HSE06 run on Hf2Ti2Al3 (space group Cmmm), Zr substituting for Hf, 1 in 8 finished: substitution energy = -0.1 eV
HSE06 run on molybdenum nickel boride Mo3NiB3 (space group Cmcm), C-on-B substitution (next to 2 B), substitution level 1/18 finished: N(E) within ~0.4 eV of EF = 0.276 states/eV per atom
HSE06 run on YHf4Co5 intermetallic (space group P4/mmm), (110)-oriented surface, 8.9 Å thick layer (remark: doubtful: it includes the strain energy of another functional's geometry) finished: specific surface energy = 2.1 J/m²
N12 run on HfIn2 intermetallic, (001) slab, roughly 13 angstroms thick finished: N(E) within ~0.2 eV of EF = 0.426 states/eV per atom
PET-OMAD-S (machine-learned potential) run on Ag7Cu3 intermetallic (space group P4mm) finished: elastic constant C44 = 64.10 GPa, Poisson's ratio νH in the Hill approximation = 0.363, polycrystalline longitudinal sound velocity = 4.084 km/s, transverse acoustic velocity vT in polycrystalline form = 1.894 km/s, Debye temperature derived from elastic moduli = 257.3 K
HSEsol run on Pd4Sr2Ge3Si (space group P-4m2), Cu-on-Pd substitution (site 3 of 3), substitution level 1/16 finished: N(E) within ~0.4 eV of EF = 0.378 states/eV per atom
r²SCAN+rVV10 run on ordered Zr0.875Ti0.125N (space group P4/mmm) finished: N(E) within ~0.4 eV of EF = 0.334 states/eV per atom
r2SCAN run on (100)-oriented rutile RuO2 surface, 11.2 Å thick layer finished: specific surface energy = 1.8 J/m²
LDA run on bismuth nickel fluoride BiNiF6 (space group R-3), Zn-on-Ni substitution, substitution level 1/4 (remark: doubtful) finished: electron spin polarization in an energy window around EF = 30.67 %, M_tot per cell = 2.055 μB
HSE06 run on Ca3GaN (space group Pm-3m), O substituting for N, 1 in 7 (remark: doubtful: the average over energy may be far from the value at the Fermi level itself, and can even change the other way) finished: N(E) within ~0.4 eV of EF = 0.491 states/eV per atom
r2SCAN run on ordered Cd0.25Zn0.75Te (space group Cm) finished: volume = 30 A^3/atom
GW (G₀W₀@r²SCAN) run on CaMn2As2 (space group P-3m1) finished: calculated widest DOS gap near the Fermi level EF = 0.888 eV, calculated energy separation between the highest filled and lowest empty states = 0.888 eV
mBEEF run on KAuBr6 (space group P-1), neutral Br vacancy (3-fold site), 32-atom cell finished: M_tot per cell = 1 μB, maximum site-projected spin moment = 0.322 μB
HSE06 run on Mg3Zn8Sn intermetallic (space group P3m1), neutral Zn-on-Mg antisite (next to 3 Mg, 1 Sn and 12 Zn), vs. pure elements, 36 atoms/cell (remark: doubtful: it includes the strain energy of another functional's geometry) finished: formation energy E_f = 0.5 eV
r2SCAN run on MnCo3 intermetallic (space group P-6m2), (11-20)-oriented surface, 6.1 Å thick layer finished: specific surface energy = 1.8 J/m²
PBEsol run on barium copper arsenide BaCu6As2 (space group P4/mmm), Ge-on-As substitution, 25% Ge doping finished: N(E) within ~0.4 eV of EF = 0.343 states/eV per atom
revPBE0 run on BaPt intermetallic (space group P6_3/mmc), Al-on-Pt substitution, 25% Al doping (remark: doubtful: the moment doesn't fit the electron count, so bands are partly filled on this k-mesh) finished: calculated energy separation between the highest filled and lowest empty states = 0.000 eV, M_tot per cell = 0.778 μB, maximum site-projected spin moment = 0.102 μB
r²SCAN+D3(BJ) run on Bi2Sb4SeTe8 (space group C2/m) finished: hole effective mass (harmonic mean over directions) = 0.117 mₑ
LDA run on cobalt selenide CoSe2, (100) slab, approximately 9 Å thick, with S on the outermost Se sites finished: N(E) within ~0.2 eV of EF = 0.751 states/eV per atom
MACE-MPA-0 (machine-learned potential) run on strontium ruthenium nickel silicide SrRuNiSi2 (space group I-4m2), (100)-oriented surface, 6.0 Å thick layer finished: specific surface energy = 1.3 J/m²
r2SCAN run on Co6HfGe4Si2 (space group P312), Zn-on-Ge substitution (site 1 of 3), substitution level 1/12 finished: unit-cell edge length a = 4.942 Å, c = 7.637 Å, average distance from the impurity site to the 6 nearest atoms = 2.417 Å, relative change in mean atomic volume = -0.074 %
r2SCAN run on yttrium tantalum selenide YTaSe4 (space group C2/c) finished: average bond length from Ta to its 6 closest atoms = 2.592 Å
r2SCAN run on (100)-oriented perovskite FeNaF3 surface, 11.3 Å thick layer finished: IP = 3.8 eV
HSE12s run on MoO2Cl2, N-on-O substitution (site 2 of 2) in a sheet, 12.5% N doping finished: IP = 8.9 eV